Simulation summary

Compound; Space group; Case; Theory; Result
IrTaO₄; C2/c; -; HSE06; computed band gap 2.27 eV
TaCoB; Pnma; -; r²SCAN; energy of formation -0.57 eV/atom
CdIr₂S₄; Fd3̄m; -; HSE06; "computed least direct gap 2.21 eV; computed band gap with spin-orbit coupling 2.14 eV"
ScGa₂; Imma; (001) surface plane; r²SCAN; work function 3.26 eV
hexagonal Ni₂In; P6₃/mmc; (0001) surface plane, spin polarization neglected; r²SCAN; work function 4.26 eV
Sn₇O₈; F4̄3m; -; HSE06; computed least direct gap 2.56 eV
Ca₃Cd₂O₅; C2/m; -; G0W0@r2SCAN, before the exciton; computed band gap by G0W0, before the exciton 4.10 eV
Ag12Mg5PdSi6Se24; C2; -; HSEsol; energy of formation -0.56 eV/atom